First-principles data

bare Mo(110) surface against an AlN(0001) surface with mixed NH₂/NH₃ termination, three NH₂ for every NH₃ on the top Al atoms, initial uptake of MoCl5 after the inhibitor pyridine (100 Pa; a full layer wherever it stays), precursor at 10 Pa | transition-state theory on rev-vdW-DF2//r²SCAN+rVV10 (no better than guessing on published processes) (remark: this method missed its lab check on sticking probabilities; first steps on ideal surfaces, not a film's selectivity; this approach missed its lab check on selectivity; uptake on AlN may be too low; uptake on Mo(110) may be too high) | log10 uptake rate on Mo(110) minus log10 uptake rate on AlN at 250 °C: 4.6